CsKTeCl6 (space group No. 216) by r2SCAN+D3(BJ) -> calculated band-gap energy 2.89 eV
molybdenum trisulfide, 2D form by HSE06@PBE -> calculated band-gap energy 2.20 eV